Computed values

formula	symmetry	method	remark	formation energy [eV per atom]
Au3SbBi2	Cmcm	PBEsol	-	-0.1
W2Pt3Pd	Pmm2	LDA	doubtful: it includes the strain energy of another functional's geometry	-0.3